| crystal | symmetry | system | theory | CQ(¹⁷O) [MHz] | spin-up minus spin-down electron count in the atom's Voronoi cell [electrons] |
|---|---|---|---|---|---|
| monoclinic HfO2 | P21/c | Sn on Hf's site next to Ti on Hf's site, charge -1, spin 1/2, about C1 symmetry, nucleus: O with 3 Hf at 2.12 to 2.21 Å and 1 Ti at 2.19 Å, 2.19 Å from the atom with the most spin | r²SCAN on HSE06 geometries | -0.58 | 0.014 |